Calculated properties

r2SCAN meta-GGA run on CsReN2S [Pbcm] finished: magnetization M = 0.00 μB/atom